DFT results

Task: estimate the DFT-r2SCAN result for Pu6VO12 (R-3).
Answer: closest V–O contact distance 2.07 Å and closest Pu–O contact distance 2.25 Å

Q: What does r2SCAN+U give for LiBaNpF8 (P1)?
A: The closest Li–F contact distance is 1.85 Å, the closest Np–F contact distance is 2.07 Å and the closest Ba–F contact distance is 2.62 Å.

Q: What does DFT-r2SCAN give for hexagonal Zr3Co2CuAl3 (#189)?
A: The closest Cu–Al contact distance is 2.47 Å, the closest Co–Al contact distance is 2.66 Å and the closest Zr–Co contact distance is 2.72 Å.

Task: estimate the DFT-r2SCAN result for tetragonal TaAu2Zn (#123).
Answer: closest Au–Zn contact distance 2.75 Å and closest Ta–Au contact distance 2.88 Å

Q: What does DFT-r2SCAN give for Y3Mg2RhPt2Zn (Amm2)?
A: The closest Rh–Zn contact distance is 2.59 Å, the closest Mg–Rh contact distance is 2.69 Å, the closest Mg–Pt contact distance is 2.81 Å, the closest Y–Rh contact distance is 2.86 Å and the closest Y–Pt contact distance is 2.96 Å.

Task: estimate the r2SCAN+rVV10 result for K4Au2IBr (P2/m).
Answer: closest K–Au contact distance 3.28 Å, closest K–Br contact distance 3.32 Å and closest K–I contact distance 3.41 Å

Task: estimate the r2SCAN+rVV10 result for triclinic Rb2I2Br5 (#1).
Answer: closest I–Br contact distance 2.67 Å and closest Rb–Br contact distance 3.37 Å

Q: What does DFT-r2SCAN give for rhombohedral SrBi2ZrO6 (#146)?
A: The closest Zr–O contact distance is 2.05 Å, the closest Bi–O contact distance is 2.21 Å and the closest Sr–O contact distance is 2.42 Å.

Q: What does DFT-r2SCAN give for Sr2CuCrO3S (P4/nmm)?
A: The closest Cr–O contact distance is 1.88 Å, the closest Cu–S contact distance is 2.40 Å and the closest Sr–O contact distance is 2.45 Å.

Q: What does DFT-r2SCAN give for tetragonal La2Mn3IrSi4 (#115)?
A: The closest Ir–Si contact distance is 2.45 Å, the closest Mn–Si contact distance is 2.45 Å and the closest La–Si contact distance is 3.20 Å.

Q: What does r2SCAN+U give for Ba4Cu2Sc2O9 (Fmmm)?
A: The closest Cu–O contact distance is 1.82 Å, the closest Sc–O contact distance is 2.06 Å and the closest Ba–O contact distance is 2.68 Å.

Q: What does r2SCAN+U give for monoclinic Li2MnIrO6 (#5)?
A: The closest Mn–O contact distance is 1.89 Å, the closest Ir–O contact distance is 1.92 Å and the closest Li–O contact distance is 2.04 Å.

Task: estimate the DFT-r2SCAN result for orthorhombic CeSc2WO8 (#65).
Answer: closest W–O contact distance 1.92 Å, closest Sc–O contact distance 2.11 Å and closest Ce–O contact distance 2.12 Å

Q: What does r2SCAN+U give for YMgFe2O6 (P1)?
A: The closest Fe–O contact distance is 1.84 Å, the closest Mg–O contact distance is 2.05 Å and the closest Y–O contact distance is 2.23 Å.

Task: estimate the DFT-r2SCAN result for rhombohedral SrAg8In3 (#160).
Answer: closest Ag–Ag contact distance 2.77 Å, closest Ag–In contact distance 3.16 Å and closest Sr–Ag contact distance 3.26 Å

Task: estimate the r2SCAN+rVV10 result for rhombohedral CaZrSb2 (#160).
Answer: closest Zr–Sb contact distance 2.92 Å and closest Ca–Sb contact distance 3.15 Å